Calculated properties

compound & space group & system & theory & remark & result \\
\hline
NiAu & R-3m & - & RPBE & - & DOS near E$_F$ (about ±0.2 eV) 1.264 states/eV per atom; mean Fermi speed 2.943 10⁵ m/s; electron spin polarization in an energy window around E$_F$ -68.35 %; largest atomic spin magnetic moment 0.489 Bohr magnetons \\
ScCdInO$_4$ & R3m & (11-20) in-plane biaxial strain of -3% & DFT-PBEsol & doubtful & orientationally averaged effective hole mass (harmonic average) 1.633 m_e; strain energy per atom 12.65 meV atom⁻¹ \\